Ir3 O8 Rb2 (space group C2/m, #12) / r2SCAN / net magnetic moment μ: 0.00 μB/atom
Al2 O12 Si3 Sr3 (space group Ia-3d, #230) / r2SCAN / net magnetic moment μ: 0.00 μB/atom
Ga2 Ni1 Pa1 Rh1 (space group P4/nmm, #129) / r2SCAN / volume per atom: 16.6 Å³ per atom
B2 Pt5 Sr2 (space group P4/mmm, #123) / LDA / calculated energy band gap: 0.00 eV
O16 Pb15 Tc1 (space group I4mm, #107) / r2SCAN / compression modulus: 24 GPa
Si2 W1 (space group C2/m, #12) / r2SCAN / ρ: 9.92 g/cm3 / formation energy with respect to competing phases: 39 meV atom⁻¹ / crystal binding energy relative to isolated atoms: 6.04 eV/atom / total DOS at the Fermi energy: 0.05 per eV per atom [lab value: Si2 W1 (I4/mmm): density 9.8 g/cm³]
Ag5 Cs12 Cu1 Se4 Sn1 Ta5 Te20 (space group F222, #22) / r2SCAN+rVV10 / compression modulus: 16 GPa
O2 V1 (space group C2/c, #15) / r2SCAN+U / G-modulus: 58 GPa / elastic modulus: 147 GPa
Ag1 O3 Te1 (space group R3, #146) / r2SCAN / formation energy from the elements: -0.70 eV/atom
Ca1 O4 Y2 (space group Pnma, #62) / r2SCAN / G-modulus: 64 GPa / elastic modulus: 159 GPa
La12AgIr5O36 (space group P-1) / r2SCAN / net magnetic moment μ: 0.00 μB/atom
Ag5 Fe4 Ga3 Se12 (space group P1, #1) / r2SCAN / volume per atom: 24.3 Å³ per atom
Nb7 O40 Rh1 Ta7 Tc1 (space group Cm, #8) / r2SCANh / calculated SOC-corrected band gap: 2.07 eV / ρ: 4.63 g/cm3 / formation energy with respect to competing phases: 90 meV atom⁻¹
As1 S3 Sc3 (space group Pm-3m, #221) / r2SCAN+rVV10 / net magnetic moment μ: 0.00 μB/atom
Cr2 Ge1 O6 (space group Pnma, #62) / r2SCAN / compression modulus: 136 GPa
ordered Sr4SnSe1.5S0.5 (space group C2/m, #12) / r2SCAN / volume per atom: 35.6 Å³ per atom